DFT results

K5AuO2Te in P4/mmm by HSE06 hybrid DFT -> cell parameter a 5.400 Å, c 9.281 Å, theoretical density 3.388 g cm⁻³, mean nearest-neighbor separation 2.566 Å, mean interatomic distance between potassium and its 2 nearest neighbouring atoms 2.697 Å
Cd3SnTe4 in I-42m by r2SCAN meta-GGA -> cell parameter a 6.730 Å, c 13.40 Å